DFT results

(0 1 0) LiCaTa2O6F surface in Imma; r²SCAN; surface energy: 1.64 J/m2
(0 3 1) CaTi2SnO6 surface in Amm2; r²SCAN; surface energy: 1.04 J/m2
(1 1 1) Ni3RhGa4 surface in P4/mmm, non-spin-polarized; r²SCAN; surface energy: 1.32 J/m2
ZnBeGe2N4 in I-4, (110) surface; r²SCAN; surface energy: 2.07 J/m2
(3 1 0) zircon GdVO4 surface; r2SCAN+U; surface energy: 0.77 J/m2
(0 0 1) CuAl3As2Se2 surface in P-4m2; r²SCAN; surface energy: 0.31 J/m2
(1 0 1) KNd(CO3)2 surface in Pmn21; r²SCAN; surface energy: 0.46 J/m2
(10-14) ScTiO surface in P-3m1; r²SCAN; surface energy: 1.63 J/m2
(2 1 0) CsH2PO2 surface in Pnma; r²SCAN; surface energy: 0.11 J/m2
(11-20) Mg2SnO4 surface in P-3m1; r²SCAN; surface energy: 0.88 J/m2
(3 1 0) Sc5GeTe4 surface in I4/m; r²SCAN; surface energy: 0.49 J/m2
(1 0 0) Ta4Ru surface in I4/m; r²SCAN; surface energy: 2.94 J/m2
Sc3Co2In4 in P-6, (21-30) surface; r²SCAN; surface energy: 1.31 J/m2
Ho2O2(CN2) in P-3m1, (01-11) facet; r2SCAN+rVV10; surface energy: 0.96 J/m2
(1 0 5) SrSc2O2 surface in I4/mmm; PBEsol (remark: perhaps lowered by a distortion); surface energy: 0.68 J/m2
(3 0 1) Zn5In2Te8 surface in I-4m2; r2SCAN+rVV10 (remark: may be polar); surface energy: 0.49 J/m2
(1 5 1) Sr2Pd3Bi5 surface in Cmc21; r2SCAN+rVV10; surface energy: 0.69 J/m2
(1 1 1) C8N2F4 surface in P212121; r2SCAN+rVV10; surface energy: 0.17 J/m2
(2 1 1) BaLaMgRuO6 surface in F-43m; r²SCAN (remark: perhaps lowered by a distortion); surface energy: 1.41 J/m2
Si2TeS in P21/m, (10-1) surface; r²SCAN (remark: perhaps lowered by a distortion); surface energy: 0.03 J/m2
(3 1 -1) Hf2Ti2C3 surface in C2/m; r²SCAN; surface energy: 1.99 J/m2
(1 1 2) chalcopyrite ZnGeSb2 surface; PBEsol; surface energy: 0.57 J/m2
(11-20) ErCdGa surface in P-62m; r²SCAN; surface energy: 1.32 J/m2
(1 0 0) K2SnS3 surface in P-1; r²SCAN; surface energy: 0.19 J/m2